Task: estimate the HSE06 result for O-vacancy defect near the interface of an amorphous Al2O3 film on amorphous SiO2 (4-coordinated site (all Al) in amorphous Al2O3, 5.2 Å away from interface 1) (remark: one site in one model).
Answer: total spin moment in charge state -1 1 Bohr magnetons, shortest Al···Al separation across the vacancy, charge state -1 2.83 Å and largest atomic Hirshfeld spin population, on Al, charge state -1 0.17 Bohr magnetons

Task: estimate the PBEsol + Boltzmann transport result for the fcc Cu(110) surface with an added Cu layer whose lattice sites are randomly filled to a coverage of 0.5 ML (ensemble average over 2 supercells, each 108 Å² in surface area) (remark: the same calculation in r2SCAN missed its lab check).
Answer: 1 − p, with p the Fuchs specularity parameter (0 for specular reflection) 0.324, Δρ·d per surface, thick-film limit, averaged over current directions 4.25 μΩ cm nm, (ρ − ρ_bulk)·d per surface of a thick film, current parallel to [1-10] 4.06 μΩ cm nm and (ρ − ρ_bulk)·d per surface of a thick film, current parallel to [001] 4.44 μΩ cm nm

Task: estimate the r²SCAN result for N on O's site next to Zn on In's site in bixbyite In2O3 (space group Ia-3) (charge +1, C1 symmetry, local vibrational mode: the only one, mainly a stretch of O-N) (remark: its lab check passed, but had no case like this).
Answer: Δω_harm (¹⁴N → ¹⁵N at the defect N) -18.3 cm^-1 and change in harmonic vibrational frequency on ¹⁸O labelling of one ¹⁶O lying 1.39 Å from the N of the defect -24.9 cm^-1

Q: What does LAK on r2SCAN geometries give for an O atom (bonded to 1 In and 2 Ga; 3.58 Å from the defect) at interstitial H (charge -1; as a hydroxyl; nearest metals Zn at 2.5 Å, Ga at 2.5 Å, In at 2.7 Å, Ga at 2.8 Å and Ga at 2.8 Å) in amorphous In-Ga-Zn oxide (In:Ga:Zn = 2:2:1) (remark: such values missed their lab check; a learned potential made the glass; metals trap two of the electrons, and in HSE06 such forms are almost never as stable as charge +1)?
A: The ¹⁷O quadrupolar coupling constant C_Q is 4.39 MHz.

Task: estimate the LC-ωPBE-D3(BJ)/SMD//B3LYP-D4 result for HF-induced Si–Si bond scission in the silicon model cluster SiH2F–SiH3 in the aqueous phase (with 3 extra explicit water molecules and 1 M etchant, via an associative route) (remark: this method missed its lab check).
Answer: Gibbs free energy of the reactant complex relative to the separated reactants at 25 °C 25.7 kJ/mol, relative Gibbs energy of TS1 (Si-F formation, 25 °C, separated reactants taken as zero) 29.3 kJ/mol, ΔG(INT) vs. separated reactants (adduct, 25 °C) 28.7 kJ/mol, G_TS2 − ΣG(isolated reactants) at 25 °C (cleavage of the Si–Si bond and transfer of H) 98.2 kJ/mol and Gibbs free energy change from the separated reactants to the product complex at 25 °C -88.0 kJ/mol

Task: estimate the DD-PBE0 result for an O vacancy in amorphous In-Ga-Zn oxide (In:Ga:Zn = 1:1:2) (162-atom sample no. 3, Fermi level at the conduction band minimum, against ½O2) (remark: a learned potential made the glass; not checked against measurements).
Answer: combined formation (lowest) and long-range migration energy, E_f + Eb, in the +2 charge state 4.50 eV

Task: estimate the r²SCAN result for an O atom (bonded to 1 In, 1 Ga and 1 Zn; 3.89 Å from the defect) at interstitial H (charge +1; as a hydroxyl; nearest metals Zn at 2.5 Å, In at 2.6 Å, Ga at 2.6 Å, In at 2.7 Å and In at 3.0 Å) in non-crystalline In–Ga–Zn oxide with [In]:[Ga]:[Zn] = 4:1:1 (remark: such values missed their lab check; a learned potential made the glass).
Answer: ¹⁷O quadrupolar coupling constant C_Q 5.81 MHz and asymmetry ηQ of the quadrupole coupling tensor 0.51

Task: estimate the LDA result for rs-AlN doped with 8.33 cation% Hf and 8.33 anion% C (zero pressure, one Al44Hf4C4N44 SQS) (remark: not checked against measurements).
Answer: a lattice parameter 4.087 Å

Q: What does r2SCAN on r2SCAN+rVV10 geometries give for a C atom (in C8H10O2Ru; bonded to O and Ru) of reacted tricarbonyl(2,3-dimethylbutadiene)ruthenium (split into C8H10O2Ru (on Mo and O) and CO (on Mo)) on (110) surface of molybdenum with a 2×1 superstructure of oxygen in threefold hollows at half-monolayer coverage (areal coverage of 0.89 per square nanometer) (remark: other products may be lower)?
A: The ground-state QTAIM charge of C is 0.99 e, the Bader charge on C in the core-hole state, including the charge of the hole is 0.34 e and the adsorbate's uptake of Bader electrons in response to core ionisation (overstates the charge transfer) is 0.92.

Task: estimate the rev-vdW-DF2 result for CHCH2OH/Co(0001) (remark: this method missed its lab check).
Answer: reaction energy to form it from the gases CH4, H2O and H2 2.04 eV

Q: What does r2SCAN + T-matrix and Boltzmann transport give for Pt on Si's site in 4H-SiC (space group P63mc) (4H polytype, hexagonal (h) Si site, charge +2, no free-carrier scattering, 1e20 defects/cm³, 300 K, relaxation-time approximation) (remark: this method missed its lab check on dopants that give free carriers; the defect's scattering is probably a little low)?
A: The phonon frequency f_50 at 50% of the accumulated κph is 6.1 THz and the phonon mean free path ℓ at which the normalised accumulated κ is 50% is 95 nm.

Q: What does HSE06 on r2SCAN+rVV10 geometries give for a free-standing (001) slab of polar orthorhombic (Pca21) HfO2 with 6 cation layers (polar axis ∥ c, O→N substitution on the (+) face and H⁺ added on the (−) face, 1 each per cell (26 Å²)) (remark: this method missed its lab check; sensitive to the arrangement of H; the k-mesh can miss a band edge)?
A: The bulk-referenced IP on the positive side of the polarization is 8.20 eV and the ionisation energy from the bulk band edge (polarisation's negative face) is 7.56 eV.

Q: What does transition-state theory on optB88-vdW//r2SCAN+rVV10 give for the reaction SiMe(NMe2)3 → C7H20N3Si* + H* (by C-H scission, with the H going to the surface's N; SiMe(NMe2)3 = tris(dimethylamino)(methyl)silane) on TiN (100), bare (1.16 nm² periodic slab, gas held at 10 Pa) (remark: r2SCAN+rVV10 missed its lab check on sticking probabilities; with estimated vibrations)?
A: The lg(k/s⁻¹) for the reaction starting from the adsorbed state, 250 °C is 1.3.

Q: What does ωB97M-V//ωB97X-D3(BJ) give for the reaction Zn(NH2)2(g) + e⁻ → Zn(NH2)⁺(g) + NH2⁻(g) + e⁻ (remark: not checked against measurements)?
A: The thermodynamic threshold (T = 0 K) is 10.95 eV.

Q: What does scalar-relativistic MP2 give for an isolated Sc⁰–Ni⁰ atom pair (lowest-energy state found, with respect to the isolated atoms) (remark: not checked against measurements)?
A: The potential energy of interaction with the atoms 0.25 Å apart is 6664.7 eV, the potential energy of interaction with the atoms 0.3 Å apart is 4270.1 eV, the potential energy of interaction with the atoms 0.35 Å apart is 2877.4 eV, the potential energy of interaction with the atoms 0.4 Å apart is 2033.3 eV, the potential energy of interaction with the atoms 0.45 Å apart is 1484.8 eV and the potential energy of interaction with the atoms 0.5 Å apart is 1072.9 eV.

Q: What does HSE06 on r2SCAN geometries give for an O atom (bonded to 2 In and 2 Ga; 3.96 Å from the defect) at interstitial H (charge +1; as a hydroxyl; nearest metals Ga at 2.4 Å, In at 2.5 Å, In at 2.7 Å, In at 2.9 Å and In at 3.0 Å) in amorphous-phase InGaZnO4 (remark: such values missed their lab check; a learned potential made the glass)?
A: The ¹⁷O quadrupolar coupling constant C_Q is 2.08 MHz.

Task: estimate the rev-vdW-DF2 result for one nitrogen atom incorporated on the silicon sublattice of NiSi at 2.5 Å below the Ni/Si-terminated (111) face (axis convention b < a < c) (remark: this method missed its lab check on pure metals; metastable, as the impurity lies lower away from the site).
Answer: reaction energy of N-for-Si substitution by NH3 gas, with 3/2 H2(g) and solid Si as by-products 3.68 eV and E_segr from a like site at 4.9 Å depth to this site (negative if exothermic) -0.16 eV

Q: What does RPBE give for diffusion of the Co vacancy along the coincidence interface of B20 CoSi(001) with Ti-terminated TiN(111) (6:15 heterointerface supercell, azimuthal angle 0°, misfit strain of 1.5% and -2.4% accommodated in TiN) (remark: the same calculation in r2SCAN missed its lab check; an idealized interface; not relaxed in its magnetic state; the interface was relaxed in a higher electronic state)?
A: The [100] migration barrier is 2.49 eV and the [010] migration barrier is 2.49 eV.

Task: estimate the PBE0-D3(BJ)//ωB97X-D3(BJ) result for the OH⁺ + GeF + 2e⁻ fragmentation channel of gas-phase GeF(OH) under electron impact (remark: not checked against measurements).
Answer: thermodynamic threshold (T = 0 K) 17.45 eV

Q: What does rev-vdW-DF2 give for the SiClF3* → SiF3* + Cl* step on ruthenium/silicon-terminated CsCl-type RuSi(110)?
A: The r(Si···Cl) of the scissile bond in the transition structure is 2.23 Å, the magnitude of the imaginary frequency at the transition state in the rigid-slab approximation is 113 cm^-1, the net adsorbate charge at the transition state from Bader analysis is -0.31 e and the ZPE correction to the forward barrier is -0.03 eV.

Task: estimate the r2SCAN + a Boltzmann size-effect model result for D0a Ni3Mo ((001) top surface, in-plane current perpendicular to [100], single crystal, fully diffuse surfaces, setting with a < b) (remark: not checked against measurements; its bulk resistivity comes from a calculation that missed its lab check).
Answer: resistivity at 295 K for a film thickness of 5 nm 12.9 micro-ohm cm, resistivity at 295 K for a film thickness of 10 nm 11.4 micro-ohm cm and resistivity at 295 K for a film thickness of 20 nm 10.7 micro-ohm cm

Q: What does DD-RSH-CAM give for a substitutional Zn impurity at the Si site in sinoite (disilicon dinitride oxide)?
A: The zero-phonon energy for electron capture at a centre of charge -1 is 5.10 eV, the lattice relaxation energy for electron capture by the -1 charge state is 1.20 eV, the mean phonon energy ħω for electron capture at q = -1 is 98 meV, the lower limit on the Huang–Rhys factor for electron capture by a center of charge -1 is 12.2, the classical electron capture barrier ΔEb (initial charge -1) is 3.16 eV and the peak photon energy emitted if electron capture by the -1 charge state is radiative is 3.90 eV.

Task: estimate the LAK on r2SCAN geometries result for an O atom (bonded to 2 In and 2 Zn at 1.94 to 2.25 Å) in amorphous In-Ga-Zn oxide (In:Ga:Zn = 2:1:2) (defect-free, quenched sample 2) (remark: such values missed their lab check; a learned potential made the glass).
Answer: ¹⁷O quadrupolar coupling constant C_Q 1.85 MHz

Q: What does GGA-PBEsol give for the coincidence interface of Rh(111) with Ti(0001) (16:13 coincidence cell, rotation angle 13.9°, Ti strained by 1.6% and 1.6%) (remark: not checked against measurements; an idealized interface)?
A: The work of separation for cohesive failure in the Rh, leaving its interfacial layer bonded to the other side is 3.63 J m-2.

Task: estimate the rev-vdW-DF2 result for SiMe3(OMe) adsorbed on bare Rh(111) (associative (non-dissociative) adsorption at 1.01 nm⁻²) (remark: the same calculation in r2SCAN+rVV10 missed its lab check).
Answer: energy of adsorption, negative when adsorption is favorable -0.75 eV

Q: What does r2SCAN+rVV10 give for the band of the antisymmetric deformation of SiH3 bonded to Ge (2 modes per cell) at the reacting site after the step SiH3CH3(g) → SiH3* + CH3* (at the two atoms of one dimer (bare Ge and bare Ge)) on otherwise hydrogen-saturated 2×1 silicon (001) surface (2.4 nm² surface cell) (remark: the product may have lower forms)?
A: The intensity-weighted mean harmonic frequency is 939 cm^-1 and the harmonic frequency with H replaced by D is 673 cm^-1.

Q: What does ωB97M-V/SMD//B3LYP-D4 give for the aqueous cleavage of the Si-O bond of Si(OH)-O at a bridgehead of the cage Si(OSiH2O)3SiH (a cluster model of SiO2) by HF with H3O⁺ (microsolvated by 3 additional H2O, c(preassociated etchant) = 1 mol/L, associative path) (remark: this method missed its lab check)?
A: The Gibbs free energy of the reactant complex relative to the separated reactants at 25 °C is 34.5 kJ/mol, the activation free energy ΔG‡ from the isolated reactants to TS1 at 25 °C (H transfer with formation of the Si-F bond) is 69.9 kJ/mol, the ΔG(INT) vs. separated reactants (adduct, 25 °C) is 52.4 kJ/mol, the Gibbs free energy ΔG at 25 °C of the second transition state, in which the Si–O bond breaks and H is transferred, referenced to infinitely separated reactants is 53.0 kJ/mol and the Gibbs free energy change from the separated reactants to the product complex at 25 °C is 5.3 kJ/mol.

Task: estimate the ωB97M-V/SMD//B3LYP-D4 result for the intermediate in the aqueous cleavage of the Si-N bond of Si(OH)3-NH2 (a cluster model of silicon nitride) by acid hydrolysis with H3O⁺ (1 further explicit water, etchant at 1 mol/L, associative path; at this point: adduct).
Answer: WBI of the Si–N bond to the leaving group 0.47, intrinsic atomic orbital partial charge on the central silicon atom 1.89 e and leaving N atom charge (IAO) -0.77 e

Q: What does RPBE//rev-vdW-DF2 give for the reaction Ru(acac)2(CO)2* → Ru(acac)(CO)2* + acac* on Ru(10-15) (acac: acetylacetonate) (remark: DFT didn't follow the whole path; the reactant is unbound in this method, so this means little)?
A: The reaction barrier measured from the adsorbed reactant is 0.00 eV.

Q: What does ωB97X-D3(BJ) give for gaseous IrCl (name: iridium monochloride)?
A: The Ir partial atomic charge (Hirshfeld) is 0.17 e, the Cl partial atomic charge (Hirshfeld) is -0.17 e, the Ir Hirshfeld spin population is 1.88 and the Cl Hirshfeld spin population is 0.12.

Task: estimate the ωB97M-V/C-PCM//B3LYP-D4 result for the cleavage of the B–N bond by HF in water for the B(OH)2-NHSiH3 cluster model of SiBN (with 3 extra explicit water molecules and 1 M etchant, via an associative route) (remark: this method missed its lab check).
Answer: Gibbs free energy change from the separated reactants to the product complex at 25 °C -0.5 kJ/mol

Task: estimate the r2SCAN on r2SCAN+rVV10 geometries result for a surface Al atom (bonded to 6 Ru and 3 Al, and to S of the adsorbate; level with the adsorbate-free surface's top heavy atom) beside reacted COS (split into CO (on Ru) and S (on Al and Ru)) on clean RuAl(110) slab (areal coverage of 1.00 per square nanometer) (remark: other products may be lower).
Answer: ground-state QTAIM charge of Al 1.94 e and Bader charge on Al in the core-hole state, including the charge of the hole 0.68 e